| Compound | Space group | Functional | Result |
|---|---|---|---|
| BaNi4In6 | I-42m, no. 121 | r2SCAN | reflectance (λ = 450 nm) 56 %; reflectance (λ = 550 nm) 58 %; reflectance (λ = 633 nm) 58 %; reflectance (λ = 650 nm) 58 % |
| K4InNp3Se8 | R-3m, no. 166 | r2SCAN+rVV10 | number of 5f electrons per neptunium atom in filled states 4.2; occupied Np 5f band center relative to the Fermi level -0.49 eV; number of 4p electrons per selenium atom in filled states 4.8; occupied Se 4p band center relative to the Fermi level -2.64 eV |
| Na2TlReCl8 | P2/m | r2SCAN+rVV10 | effective mass of electrons 0.47 m_e |
| WMoB | Fmmm | r2SCAN | average W Bader charge 0.48 e; average Mo Bader charge 0.56 e; average B Bader charge -1.03 e |
| AgIn3As2S2 | P-4m2, no. 115 | r2SCAN+rVV10 | average Ag Bader charge 0.41 e; average In Bader charge 1.01 e; average As Bader charge -0.84 e; average S Bader charge -0.89 e |
| La2Ni3AlSn4 | P-4m2, no. 115 | r2SCAN | zz component of the La electric-field-gradient tensor in its principal axis system 5.54 ×10²¹ V/m²; lanthanum electric field gradient (EFG) asymmetry parameter 0.49; size of the La NMR quadrupolar coupling CQ 27.6 MHz; La NQR frequency ν_NQR (highest line) 5.77 MHz; zz component of the Al electric-field-gradient tensor in its principal axis system -1.47 ×10²¹ V/m²; aluminum electric field gradient (EFG) asymmetry parameter 0.00 |
| SrNi5B2 | Immm, no. 71 | r2SCAN | average Sr Bader charge 1.29 e; average Ni Bader charge -0.10 e; average B Bader charge -0.39 e |
| Fe4Ir | I4/m | r2SCAN | number of 3d electrons per iron atom in filled states 6.7; occupied Fe 3d band center relative to the Fermi level -2.64 eV; number of 5d electrons per iridium atom in filled states 8.1; occupied Ir 5d band center relative to the Fermi level -3.31 eV |
| Rb3BiSc2Se6 | C2/m, no. 12 | r2SCAN+rVV10 | number of 4p electrons per selenium atom in filled states 4.9; selenium 4p band centre (filled states only, valence band top at zero) -1.72 eV |
| Ra2ScPuO6 | Fm-3m | r2SCAN | E_hull 0.0 meV/atom; crystal binding energy relative to isolated atoms 6.03 eV/atom; density 8.88 g/cm^3; energy of formation including the spin-orbit interaction -3.348 eV/atom |
| BaAl2 | P6/mmm, no. 191 | r2SCAN | zz component of the Ba electric-field-gradient tensor in its principal axis system -4.25 ×10²¹ V/m²; barium electric field gradient (EFG) asymmetry parameter 0.00; size of the Ba NMR quadrupolar coupling CQ 24.2 MHz; Ba NQR frequency ν_NQR (highest line) 12.1 MHz; zz component of the Al electric-field-gradient tensor in its principal axis system 1.86 ×10²¹ V/m²; aluminum electric field gradient (EFG) asymmetry parameter 0.00 |
| Ba2(NO3)(OH)3 | P-62m, no. 189 | r2SCAN+SOC | energy separation of the spin-split valence bands 0.00 meV; conduction-band spin splitting 0.00 meV |
| PdPtCuAu | P4mm, no. 99 | r2SCAN | E_form -0.10 eV/atom |
| CeScSi-type TbTiGe | - | r2SCAN | E_form -0.81 eV/atom |
| lithium hexafluorosilicate | P321, no. 150 | r2SCAN | hole effective mass in the ab plane 20 m_e; c-axis hole mass mh,c 19 m_e |
| potassium | Fm-3m, no. 225 | r2SCAN | interband contribution to ε2 at 3 eV 0.08; interband contribution to ε2 at 5 eV 0.04 |